Task: estimate the transition-state theory on r²SCAN+rVV10 result for the reaction Hf(NEtMe)4 → C12H31HfN4* + H* (by C-H scission; Hf(NEtMe)4 = tetrakis(ethylmethylamido)hafnium) at a full inhibitor layer of 3-hexyne (bound by hexyne → C6H9* + ½ H2; 3.4 per nm²), less one molecule per cell, on bare W(110) slab (surface cell area 1.48 nm², p = 10 Pa) (remark: not checked against measurements; with estimated vibrations).
Answer: Arrhenius activation energy of the surface reaction starting from the adsorbed state at 250 °C 0.50 eV, base-10 logarithm of the Arrhenius A factor for reaction from the adsorbed precursor state in s⁻¹ at 250 °C 9.4, log10 k_fwd (k_fwd in s⁻¹, adsorbed reactant) at 250 °C 4.6, common logarithm of the rate coefficient for the reverse process (per second) at 250 °C 0.6 and log10 of the reaction probability at 250 °C -7.3

Q: What does transition-state theory on rev-vdW-DF2//r²SCAN+rVV10 give for the reaction Mo(MeCp)(CO)2(NO) → Mo(MeCp)(CO)(NO)* + CO (Mo(MeCp)(CO)2(NO) = dicarbonyl(methylcyclopentadienyl)(nitrosyl)molybdenum) on a-Si3N4 with an areal density of 4.3 per nm² for NH2 and 4.3 per nm² for NH (surface cell area 1.16 nm², p = 10 Pa) (remark: this method missed its lab check on sticking probabilities; its edge-sharing tetrahedra may be unusually reactive; one patch of a glass that a learned potential made; the slab has a lower form)?
A: The Arrhenius activation energy of the surface reaction starting from the adsorbed state at 250 °C is 1.27 eV, the log10 k_fwd (k_fwd in s⁻¹, adsorbed reactant) at 250 °C is 0.3, the common logarithm of the rate coefficient for the reverse process (per second) at 250 °C is 7.4 and the log10 of the reaction probability at 250 °C is -11.5.

Q: What does transition-state theory on optB88-vdW//r²SCAN+rVV10 give for the reaction Ru(chd)(CO)3 → Ru(chd)(CO)2* + CO* (Ru(chd)(CO)3 = tricarbonyl(1,3-cyclohexadiene)ruthenium) at a full inhibitor layer of pyridine (bound by pyridine → C5H4N* + ½ H2; 4.5 per nm²), less one molecule per cell, on bare TiN(100) surface (surface cell area 1.78 nm², p = 10 Pa) (remark: not checked against measurements; with estimated vibrations)?
A: The Arrhenius activation energy of the surface reaction starting from the adsorbed state at 250 °C is 1.49 eV, the log10 k_fwd (k_fwd in s⁻¹, adsorbed reactant) at 250 °C is -3.0, the common logarithm of the rate coefficient for the reverse process (per second) at 250 °C is 3.9 and the log10 of the forward rate per site in s⁻¹ at 250 °C, ignoring the reverse reaction is -11.5.

Q: What does transition-state theory on HSE06-D3(BJ)//r²SCAN+rVV10 give for the reaction O-[C3H9Si]* + MoO2Cl2 → O-MoO2Cl* + [C3H9Si]Cl at a full inhibitor layer of (dimethylamino)trimethylsilane (bound by SiMe3(NMe2) + H* → SiC3H9* + C2H7N; 3.4 per nm²) on amorphous InGaZnO4 with 6.9 OH per 100 Å² of surface (surface cell area 1.16 nm², p = 10 Pa) (remark: not checked against measurements; one patch of a glass that a learned potential made; the slab has a lower form; with estimated vibrations)?
A: The Arrhenius activation energy of the surface reaction starting from the adsorbed state at 400 °C is 2.09 eV, the log10 k_fwd (k_fwd in s⁻¹, adsorbed reactant) at 400 °C is -5.4, the common logarithm of the rate coefficient for the reverse process (per second) at 400 °C is 9.8 and the log10 of the reaction probability at 400 °C is -19.8.

Task: estimate the transition-state theory on HSE06-D3(BJ)//r²SCAN+rVV10 result for the reaction O-H* + benzaldehyde → O-(benzaldehyde·H)* on model SiOCH: methylated a-SiO2, 2.8 Si-CH3 nm⁻², 1.4 OH nm⁻² (surface cell area 1.45 nm², p = 10 Pa) (remark: r2SCAN+rVV10 missed its lab check on sticking probabilities; a lower, reacted state exists; one patch of a glass that a learned potential made; the slab may have a lower form).
Answer: Arrhenius activation energy of the surface reaction starting from the adsorbed state at 250 °C 1.66 eV, log10 k_fwd (k_fwd in s⁻¹, adsorbed reactant) at 250 °C -3.8, common logarithm of the rate coefficient for the reverse process (per second) at 250 °C -0.6 and log10 of the forward rate per site in s⁻¹ at 250 °C, ignoring the reverse reaction -9.3

Task: estimate the transition-state theory on optB88-vdW//r²SCAN+rVV10 result for the reaction O-H* + HfCl4 → O-HfCl3* + HCl at a full inhibitor layer of 3-hexyne (bound by hexyne + H* → C6H11*; 2.5 per nm²) on amorphous HfO2 with 6.7 OH per 100 Å² of surface (surface cell area 1.19 nm², p = 10 Pa) (remark: not checked against measurements; includes a rearrangement of the surface; one patch of a glass that a learned potential made; with estimated vibrations).
Answer: Arrhenius activation energy of the surface reaction starting from the adsorbed state at 250 °C 1.08 eV, log10 k_fwd (k_fwd in s⁻¹, adsorbed reactant) at 250 °C 2.7, common logarithm of the rate coefficient for the reverse process (per second) at 250 °C 10.4 and log10 of the reaction probability at 250 °C -1.6

Task: estimate the transition-state theory on r²SCAN+rVV10 result for the reaction Ru(EtCp)(NC4H4) → C11H12NRu* + H* (by C-H scission; Ru(EtCp)(NC4H4) = (ethylcyclopentadienyl)(pyrrolyl)ruthenium) on bare Ru(0001) slab (surface cell area 1.01 nm², p = 10 Pa) (remark: this method missed its lab check on sticking probabilities; crowded by its periodic images; the adsorbed molecule has a nearly broken bond; with estimated vibrations).
Answer: Arrhenius activation energy of the surface reaction starting from the adsorbed state at 250 °C 0.77 eV, base-10 logarithm of the Arrhenius A factor for reaction from the adsorbed precursor state in s⁻¹ at 250 °C 13.3 and log10 k_fwd (k_fwd in s⁻¹, adsorbed reactant) at 250 °C 5.9

Task: estimate the transition-state theory on rev-vdW-DF2//r²SCAN+rVV10 result for the reaction SiH3(NiPr2) → C6H16NSi* + H* (by C-H scission; SiH3(NiPr2) = (diisopropylamino)silane) at a full inhibitor layer of aniline (bound by aniline → C6H6N* + ½ H2; 5.4 per nm²) on bare Cu(111) (1.48 nm² cell, gas at 10 Pa) (remark: not checked against measurements; a surface atom is drawn up, over an unknown barrier; from a constrained structure, not a true saddle; with estimated vibrations).
Answer: Arrhenius activation energy of the surface reaction starting from the adsorbed state at 250 °C 3.15 eV, log10 k_fwd (k_fwd in s⁻¹, adsorbed reactant) at 250 °C -18.0 and log10 of the reaction probability at 250 °C -32.9

Task: estimate the transition-state theory on r²SCAN+rVV10 result for the reaction [C3H7O]* + MoO2Cl2 → Cl* + [C3H7O]MoO2Cl at a full inhibitor layer of isopropanol (bound by iPrOH + OH* → C3H7O* + H2O; 3.6 per nm²), less one molecule per cell, on amorphous Al2O3 with 7.2 OH per nm² (1.11 nm² cell, gas at 10 Pa) (remark: not checked against measurements; an unconfirmed saddle; one patch of a glass that a learned potential made; the slab has a lower form; with estimated vibrations).
Answer: Arrhenius activation energy of the surface reaction starting from the adsorbed state at 400 °C 0.91 eV, base-10 logarithm of the Arrhenius A factor for reaction from the adsorbed precursor state in s⁻¹ at 400 °C 13.2, log10 k_fwd (k_fwd in s⁻¹, adsorbed reactant) at 400 °C 6.4, common logarithm of the rate coefficient for the reverse process (per second) at 400 °C 9.5 and log10 of the reaction probability at 400 °C -2.1

Task: estimate the transition-state theory on optB88-vdW//r²SCAN+rVV10 result for the reaction OH* + aniline → NHPh* + H2O on Si(100)-2×1 fully covered by H–Si–Si–OH dimers with the same orientation along the row (surface cell area 1.18 nm², p = 10 Pa) (remark: r2SCAN+rVV10 missed its lab check on sticking probabilities; with estimated vibrations).
Answer: Arrhenius activation energy of the surface reaction starting from the adsorbed state at 250 °C 1.46 eV, log10 k_fwd (k_fwd in s⁻¹, adsorbed reactant) at 250 °C -2.0, common logarithm of the rate coefficient for the reverse process (per second) at 250 °C 2.6 and log10 of the reaction probability at 250 °C -12.4

Task: estimate the transition-state theory on optB88-vdW//r²SCAN+rVV10 result for the reaction [CH3S]* + Mo(CO)6 → [CH3S]Mo(CO)5* + CO at a full inhibitor layer of methanethiol (bound by MeSH → CH3S* + ½ H2; 7.8 per nm²) on bare Mo(110) slab (surface cell area 1.54 nm², p = 10 Pa) (remark: not checked against measurements; from a constrained structure, not a true saddle; with estimated vibrations).
Answer: Arrhenius activation energy of the surface reaction starting from the adsorbed state at 250 °C 1.91 eV, log10 k_fwd (k_fwd in s⁻¹, adsorbed reactant) at 250 °C -9.5 and log10 of the reaction probability at 250 °C -21.7

Q: What does transition-state theory on optB88-vdW//r²SCAN+rVV10 give for the reaction O-H* + Hf(MeCp)2Me2 → O-Hf(MeCp)2Me* + CH4 (Hf(MeCp)2Me2 = dimethylbis(methylcyclopentadienyl)hafnium) on amorphous Ta2O5 with 4.7 OH per 100 Å² of surface (surface cell area 1.27 nm², p = 10 Pa) (remark: r2SCAN+rVV10 missed its lab check on sticking probabilities; one patch of a glass that a learned potential made; the saddle covers only part of the step; the slab has a lower form)?
A: The Arrhenius activation energy of the surface reaction starting from the adsorbed state at 250 °C is 0.29 eV, the log10 k_fwd (k_fwd in s⁻¹, adsorbed reactant) at 250 °C is 9.3, the common logarithm of the rate coefficient for the reverse process (per second) at 250 °C is -10.2 and the log10 of the reaction probability at 250 °C is 0.0.

Task: estimate the transition-state theory on HSE06-D3(BJ)//r²SCAN+rVV10 result for the reaction CoCp(CO)2 → Co(C5H5)(CO)* + CO (CoCp(CO)2 = dicarbonyl(cyclopentadienyl)cobalt) on Cu2O(100) with 5.6 bridging OH per 100 Å² (model for the native oxide on copper) (surface cell area 1.43 nm², p = 10 Pa) (remark: r2SCAN+rVV10 missed its lab check on sticking probabilities; a structure isn't fully relaxed).
Answer: Arrhenius activation energy of the surface reaction starting from the adsorbed state at 250 °C 1.37 eV, log10 k_fwd (k_fwd in s⁻¹, adsorbed reactant) at 250 °C -1.2, common logarithm of the rate coefficient for the reverse process (per second) at 250 °C 10.5 and log10 of the reaction probability at 250 °C -11.2